First-principles data

| Formula | Space group | Method | Vibrational free energy (50 K) [meV/atom] | Vibrational free energy (100 K) [meV/atom] | Vibrational free energy (200 K) [meV/atom] | Vibrational free energy (298 K) [meV/atom] | Vibrational free energy (600 K) [meV/atom] | Vibrational free energy (1000 K) [meV/atom] |
|---|---|---|---|---|---|---|---|---|
| C10H8MnN6O4S2 | P-1 | r²SCAN+rVV10 | 172 | 170 | 163 | 151 | 93 | -26 |
| trigonal AgCuMgF₆ | P3̄1c | r²SCAN | 49 | 47 | 34 | 13 | -93 | -290 |
| Ca2SnTe3 | Immm | r²SCAN+rVV10 | 19 | 12 | -17 | -57 | -225 | -507 |
| monoclinic MnGeO₃ | C2/c | r²SCAN+U | 69 | 67 | 58 | 42 | -44 | -213 |
| tetragonal AlCrGeO₆ | P4₂nm | r²SCAN+U | 83 | 82 | 78 | 67 | 3 | -137 |
| NaScGe₂O₆ pyroxene | - | r²SCAN | 71 | 70 | 61 | 45 | -40 | -207 |
| La2O2(O2) | C2/m | r²SCAN | 53 | 51 | 40 | 20 | -81 | -271 |
| LaYO2(O2) | Cm | r²SCAN | 58 | 56 | 46 | 28 | -65 | -246 |
| monoclinic Ba₃Mg₂Sb₄ | C2/m | r²SCAN+rVV10 | 20 | 13 | -15 | -55 | -222 | -502 |
| hexagonal KZnBe₃F₉ | P6̄c2 | r²SCAN | 70 | 68 | 57 | 38 | -54 | -230 |
| Nb2SnC MAX phase | P63/mmc | r²SCAN | 49 | 46 | 32 | 9 | -101 | -305 |
| Mg3P2 | Ia-3 | r²SCAN | 45 | 44 | 32 | 12 | -93 | -289 |